Simulation summary

DFT-r2SCAN run on non-crystalline InGaZnO₄, O atom (bonded to 2 In and 1 Ga; 3.01 Å from the defect) at interstitial H (charge -1; as H on metal; nearest metals In at 1.8 Å, Zn at 2.0 Å, Ga at 2.9 Å, Ga at 3.0 Å and Ga at 3.2 Å) (remark: not checked against measurements; a learned potential made the glass; usually not the lowest form at this charge; includes a lasting rearrangement of the glass; without the cell's charged background, about 0.2 eV higher per unit of positive charge; with the core hole its sign may differ) finished: initial-state O 1s core-level binding energy shift relative to the O average in the defect-free film = -0.48 eV, ΔE_B(O 1s, initial state) with respect to the same site in the defect-free cell = 0.02 eV